First-principles data

When an O vacancy near the interface of SiO2 on the (0001) and (000-1) faces of 4H-SiC (1.7 Å into the amorphous SiO2 from interface 2, the C face, (000-1), of 4H-SiC against SiO2, at a site bonded to 2 Si) is calculated with TASK (remark: one site in one model; a metastable level in HSE06; the same calculation in HSE06 missed its lab check), the thermodynamic transition level ε(+2/+1) relative to the 4H-SiC valence band maximum is 0.50 eV and the thermodynamic transition level ε(+1/0) relative to the 4H-SiC valence band maximum is 0.31 eV.